Simulation summary

The reaction MoCl5 → MoCl4* + Cl* at a full inhibitor layer of p-toluidine (bound by toluidine → C7H8N* + ½ H2; 5.6 per nm²) on TiN(100) (clean surface) (lateral cell area 1.78 nm², under 10 Pa of gas) was studied in transition-state theory on optB88-vdW//r2SCAN+rVV10 (remark: not checked against measurements; from a constrained structure, not a true saddle; the adsorbed precursor is ionized, so this holds only at about one per cell; the final products' energy is unknown; the top may be a constrained point on the way into the layer; with estimated vibrations), where its log10 of the net rate per site in s⁻¹, ignoring competing reactions (250 °C) equals -61.7, its log10 of the net rate per site in s⁻¹, ignoring competing reactions (400 °C) equals -48.4 and its log10 of the net rate per site in s⁻¹, ignoring competing reactions (550 °C) equals -40.0.
The reaction Mo(NMe2)4 → C8H23MoN4* + H* (by C-H scission; Mo(NMe2)4 = tetrakis(dimethylamido)molybdenum) at a full inhibitor layer of butanethiol (bound by BuSH → C4H9S* + ½ H2; 6.1 per nm²) on clean W(110) surface (lateral cell area 1.48 nm², under 10 Pa of gas) was studied in transition-state theory on r2SCAN+rVV10 (remark: not checked against measurements; from a constrained structure, not a true saddle; the final products' energy is unknown; with estimated vibrations), where its log10 of the net rate per site in s⁻¹, ignoring competing reactions (150 °C) equals -90.0, its log10 of the net rate per site in s⁻¹, ignoring competing reactions (250 °C) equals -74.0 and its log10 of the net rate per site in s⁻¹, ignoring competing reactions (350 °C) equals -63.1.
The reaction HfCp(OMe)3 → Hf(OMe)3* + C5H5* (HfCp(OMe)3 = (cyclopentadienyl)trimethoxohafnium) at a full inhibitor layer of butanethiol (bound by BuSH → C4H9S* + ½ H2; 6.1 per nm²) on bare Cu(111) (1.48 nm² cell, gas at 10 Pa) was studied in transition-state theory on optB88-vdW//r2SCAN+rVV10 (remark: not checked against measurements; a structure isn't fully relaxed; a surface atom is drawn up, over an unknown barrier; from a constrained structure, not a true saddle; its electronic state is in doubt; the final products' energy is unknown; with estimated vibrations), where its log10 of the net rate per site in s⁻¹, ignoring competing reactions (150 °C) equals -43.8, its log10 of the net rate per site in s⁻¹, ignoring competing reactions (250 °C) equals -36.1 and its log10 of the net rate per site in s⁻¹, ignoring competing reactions (350 °C) equals -30.9.
The reaction N-H* + MoO2Cl2 → N-MoO2Cl* + HCl at a full inhibitor layer of octylphosphonic acid (bound by OctPO3H2 + NH2* → PC8H18O3* + NH3; 4.3 per nm²) on amorphous Si3N4 film surface with NH2 and NH site densities of 4.3 and 4.3 nm⁻², respectively (lateral cell area 1.16 nm², under 10 Pa of gas) was studied in transition-state theory on optB88-vdW//r2SCAN+rVV10 (remark: not checked against measurements; from a constrained structure, not a true saddle; its edge-sharing tetrahedra may be unusually reactive; one patch of a glass that a learned potential made; other bonds change too; the slab has a lower form; the true top may be higher; with estimated vibrations), where its log10 of the net rate per site in s⁻¹, ignoring competing reactions (250 °C) equals -15.4, its log10 of the net rate per site in s⁻¹, ignoring competing reactions (400 °C) equals -12.0 and its log10 of the net rate per site in s⁻¹, ignoring competing reactions (550 °C) equals -9.8.
The reaction Ru(tmm)(CO)3 → Ru(tmm)(CO)2* + CO (Ru(tmm)(CO)3 = tricarbonyl(trimethylenemethane)ruthenium) at a full inhibitor layer of (dimethylamino)trimethylsilane (bound by SiMe3(NMe2) → SiC3H9* + C2H6N*; 0.8 per nm²) on bare amorphous HfO2 (1.19 nm² cell, gas at 10 Pa) was studied in transition-state theory on optB88-vdW//r2SCAN+rVV10 (remark: not checked against measurements; one patch of a glass that a learned potential made; with estimated vibrations), where its log10 of the net rate per site in s⁻¹, ignoring competing reactions (150 °C) equals -7.6, its log10 of the net rate per site in s⁻¹, ignoring competing reactions (250 °C) equals -6.1 and its log10 of the net rate per site in s⁻¹, ignoring competing reactions (350 °C) equals -5.2.
The reaction [C6H8]H* + RuO4 → [C6H8]ORuO2(OH)* at a full inhibitor layer of 1-hexyne (bound by BuCCH → C6H9* + ½ H2; 6.3 per nm²) on clean Ru(0001) surface (lateral cell area 1.57 nm², under 10 Pa of gas) was studied in transition-state theory on r2SCAN+rVV10 (remark: not checked against measurements; an unconfirmed saddle; the adsorbed precursor is ionized, so this holds only at about one per cell; with estimated vibrations), where its log10 of the net rate per site in s⁻¹, ignoring competing reactions (150 °C) equals -6.0, its log10 of the net rate per site in s⁻¹, ignoring competing reactions (250 °C) equals -4.9 and its log10 of the net rate per site in s⁻¹, ignoring competing reactions (350 °C) equals -4.2.
The reaction [C4H9S]* + InCp → C5H5* + [C4H9S]In (InCp = (cyclopentadienyl)indium) at a full inhibitor layer of butanethiol (bound by BuSH → C4H9S* + ½ H2; 5.9 per nm²) on bare Mo(110) (1.54 nm² cell, gas at 10 Pa) was studied in transition-state theory on r2SCAN+rVV10 (remark: not checked against measurements; a higher saddle may lie on the way; an unconfirmed saddle; the separated products may be too high; with estimated vibrations), where its log10 of the net rate per site in s⁻¹, ignoring competing reactions (150 °C) equals -23.9, its log10 of the net rate per site in s⁻¹, ignoring competing reactions (250 °C) equals -19.4 and its log10 of the net rate per site in s⁻¹, ignoring competing reactions (350 °C) equals -16.3.
Within transition-state theory on rev-vdW-DF2//r2SCAN+rVV10, the reaction O-H* + MoO2Cl2 → O-MoO2Cl* + HCl at a full inhibitor layer of (dimethylamino)dimethyl(3,3,3-trifluoropropyl)silane (bound by SiMe2(C2H4CF3)(NMe2) + H* → SiC5H10F3* + C2H7N; 1.8 per nm²), less one molecule per cell, on amorphous Al2O3 surface with an OH density of 7.2 nm⁻² (lateral cell area 1.11 nm², under 10 Pa of gas) (remark: not checked against measurements; one patch of a glass that a learned potential made; the slab has a lower form; with estimated vibrations) is found to have a log10 of the net rate per site in s⁻¹, ignoring competing reactions (250 °C) of 4.1, a log10 of the net rate per site in s⁻¹, ignoring competing reactions (400 °C) of 3.4 and a log10 of the net rate per site in s⁻¹, ignoring competing reactions (550 °C) of 2.7.
The reaction O-H* + RuCpEt(CO)2 → O-RuEt(CO)2* + CpH (RuCpEt(CO)2 = dicarbonyl(cyclopentadienyl)(ethyl)ruthenium) at a full inhibitor layer of acetic acid (bound by AcOH + OH* → C2H3O2* + H2O; 3.4 per nm²) on amorphous SiO2 surface with an OH density of 4.1 nm⁻² (lateral cell area 1.45 nm², under 10 Pa of gas) was studied in transition-state theory on optB88-vdW//r2SCAN+rVV10 (remark: not checked against measurements; one patch of a glass that a learned potential made; the slab has a lower form; with estimated vibrations), where its log10 of the net rate per site in s⁻¹, ignoring competing reactions (150 °C) equals -19.2, its log10 of the net rate per site in s⁻¹, ignoring competing reactions (250 °C) equals -15.9 and its log10 of the net rate per site in s⁻¹, ignoring competing reactions (350 °C) equals -13.7.
The reaction O-H* + TiCl4 → O-TiCl3* + HCl at a full inhibitor layer of (dimethylamino)trimethylsilane (bound by SiMe3(NMe2) + H* → SiC3H9* + C2H7N; 3.4 per nm²), less one molecule per cell, on amorphous TiO2 surface with an OH density of 4.1 nm⁻² (lateral cell area 1.46 nm², under 10 Pa of gas) was studied in transition-state theory on rev-vdW-DF2//r2SCAN+rVV10 (remark: not checked against measurements; one patch of a glass that a learned potential made; with estimated vibrations), where its log10 of the net rate per site in s⁻¹, ignoring competing reactions (150 °C) equals -0.2, its log10 of the net rate per site in s⁻¹, ignoring competing reactions (250 °C) equals -0.4 and its log10 of the net rate per site in s⁻¹, ignoring competing reactions (350 °C) equals -0.4.
The reaction MoCl5 → MoCl4* + Cl* at a full inhibitor layer of butanethiol (bound by BuSH + OH* → C4H9S* + H2O; 5.7 per nm²) on model of the native oxide film on cobalt, wurtzite CoO(0001) with bridging OH at a surface density of 5.7 nm⁻² (lateral cell area 1.40 nm², under 10 Pa of gas) was studied in transition-state theory on rev-vdW-DF2//r2SCAN+rVV10 (remark: not checked against measurements; a higher saddle may lie on the way; a surface atom is drawn up, over an unknown barrier; from a constrained structure, not a true saddle; its electronic state is in doubt; other bonds change too; the inhibitors move aside, over an unknown barrier; the product can fall back, so it assumes a further step that takes 1 s; the top is only an upper limit; the top may be a constrained point on the way into the layer; this method nearly closes the oxide's gap; with estimated vibrations), where its log10 of the net rate per site in s⁻¹, ignoring competing reactions (250 °C) equals -15.6 and its log10 of the net rate per site in s⁻¹, ignoring competing reactions (550 °C) equals -11.3.
The reaction MoOF3* + H2 → MoHOF2* + HF on O-MoOF3*-bearing amorphous Ta2O5 surface with 4.7 OH per nm², made by O-H* + MoOF4 → O-MoOF3* + HF (lateral cell area 1.27 nm², under 10 Pa of gas) was studied in transition-state theory on r2SCAN+rVV10 (remark: not checked against measurements; an unconfirmed saddle; one patch of a glass that a learned potential made; the precursor's own reaction is doubtful; the slab has a lower form; with estimated vibrations), where its log10 of the net rate per site in s⁻¹, ignoring competing reactions (150 °C) equals -13.7, its log10 of the net rate per site in s⁻¹, ignoring competing reactions (250 °C) equals -10.1, its log10 of the net rate per site in s⁻¹, ignoring competing reactions (350 °C) equals -7.7 and its log10 of the net rate per site in s⁻¹, ignoring competing reactions (450 °C) equals -6.1.
The reaction O-H* + Ru(EtCp)2 → O-Ru(EtCp)* + EtCpH (Ru(EtCp)2 = bis(ethylcyclopentadienyl)ruthenium) at a full inhibitor layer of 3-hexyne (bound by hexyne + H* → C6H11*; 2.7 per nm²), less one molecule per cell, on amorphous WO3 surface bearing 4.1 OH groups per square nanometer, a model of the native oxide on W metal (lateral cell area 1.46 nm², under 10 Pa of gas) was studied in transition-state theory on HSE06-D3(BJ)//r2SCAN+rVV10 (remark: not checked against measurements; from a constrained structure, not a true saddle; one patch of a glass that a learned potential made; the separated products may be too high; with estimated vibrations), where its log10 of the net rate per site in s⁻¹, ignoring competing reactions (150 °C) equals -17.1, its log10 of the net rate per site in s⁻¹, ignoring competing reactions (250 °C) equals -14.2 and its log10 of the net rate per site in s⁻¹, ignoring competing reactions (350 °C) equals -12.1.
Within transition-state theory on r2SCAN+rVV10, the reaction Ru(tmm)(CO)3 → Ru(tmm)(CO)2* + CO (Ru(tmm)(CO)3 = tricarbonyl(trimethylenemethane)ruthenium) at a full inhibitor layer of 3-hexyne (bound by hexyne + H* → C6H11*; 2.7 per nm²), less one molecule per cell, on amorphous MoO3 with 4.1 OH per nm² (a model of molybdenum's native oxide) (1.46 nm² cell, gas at 10 Pa) (remark: not checked against measurements; an unconfirmed saddle; one patch of a glass that a learned potential made; with estimated vibrations) is found to have a log10 of the net rate per site in s⁻¹, ignoring competing reactions (250 °C) of -11.7 and a log10 of the net rate per site in s⁻¹, ignoring competing reactions (350 °C) of -9.8.
Within transition-state theory on rev-vdW-DF2//r2SCAN+rVV10, the reaction HfCl4 → HfCl3* + Cl* at a full inhibitor layer of aniline (bound by aniline + OH* → C6H6N* + H2O; 4.9 per nm²), less one molecule per cell, on hydroxylated wurtzite ZnO(0001), with 5.6 bridging OH per nm² (1.44 nm² cell, gas at 10 Pa) (remark: not checked against measurements; a product has no bond to the surface, and might desorb; a surface atom is drawn up, over an unknown barrier; from a constrained structure, not a true saddle; other bonds change too; the polar slab has an unscreened field; the top may be a constrained point on the way into the layer; with estimated vibrations) is found to have a log10 of the net rate per site in s⁻¹, ignoring competing reactions (150 °C) of -10.1, a log10 of the net rate per site in s⁻¹, ignoring competing reactions (250 °C) of -8.3 and a log10 of the net rate per site in s⁻¹, ignoring competing reactions (350 °C) of -7.1.
Within transition-state theory on r2SCAN+rVV10, the reaction Ru(acac)2(CO)2 → C12H13O6Ru* + H* (by C-H scission; Ru(acac)2(CO)2 = bis(acetylacetonato)dicarbonylruthenium) on clean Pt(111) surface (lateral cell area 1.67 nm², under 10 Pa of gas) (remark: this method missed its lab check on sticking probabilities; assumes that the H is carried off; the adsorbed molecule has a nearly broken bond) is found to have a log10 of the net rate per site in s⁻¹, ignoring competing reactions (150 °C) of 4.0, a log10 of the net rate per site in s⁻¹, ignoring competing reactions (250 °C) of 4.1, a log10 of the net rate per site in s⁻¹, ignoring competing reactions (350 °C) of 4.0 and a log10 of the net rate per site in s⁻¹, ignoring competing reactions (450 °C) of 4.0.
The reaction MoO2Cl2 → MoO2Cl* + Cl* at a full inhibitor layer of (dimethylamino)trimethylsilane (bound by SiMe3(NMe2) → SiC5H14N* + ½ H2; 2.0 per nm²) on clean Rh(111) surface (lateral cell area 0.99 nm², under 10 Pa of gas) was studied in transition-state theory on r2SCAN+rVV10 (remark: not checked against measurements; r2SCAN+rVV10's magnetism here may be an artefact; the product can fall back, so it assumes a further step that takes 1 s; with estimated vibrations), where its log10 of the net rate per site in s⁻¹, ignoring competing reactions (250 °C) equals 2.7, its log10 of the net rate per site in s⁻¹, ignoring competing reactions (400 °C) equals 4.0 and its log10 of the net rate per site in s⁻¹, ignoring competing reactions (550 °C) equals 3.2.